Compound, Symmetry, Theory, Inverse range of the dielectric screening [Å⁻¹]
Li2HgGeO4, #31, a fit to the RPA's screening (on r2SCAN's bands), 1.34